Calculated properties

1. YTlK2O4 (P2/m): r²SCAN mass per unit volume 5.67 g cm⁻³, energy relative to competing phases 21 meV/atom